1. BaAg2SiTe4 (I-42m): r²SCAN+rVV10 volume 31 Å³/atom
2. silver monobromide (P4/nmm): r²SCAN+rVV10, without spin-orbit coupling, over all directions average electron effective mass 0.23 mₑ; vs measured: AgBr (Fm-3m): electron mass 0.289 m_e (polaron mass, low temperature, cyclotron resonance)